First-principles data

Crystal & System & Functional & Remark & Si 2p XPS chemical shift from the mean binding energy inside the defect-free silicon [eV] & Initial-state Si 2p CLS vs. the mean line of the defect-free Si interior [eV] & Screening contribution to the Si 2p binding-energy shift with respect to the average inside the silicon without the defect [eV] \\
\hline
SiO$_{2}$/Si(001) (model 2) & Si atom (bonded to 1 H at 1.71 Å and 4 Si at 2.33 to 2.51 Å; bonded to the added H; 8.1 Å into the Si from the interface) at interstitial H (charge -1; 9.1 Å into the Si from the interface) in a stack & PBEsol ΔSCF on HSE06 geometries & atoms' shifts narrowly missed their lab check; one small model of the interface; the frozen core made Si's shifts 12% too large in test molecules & -0.43 & -0.45 & 0.02 \\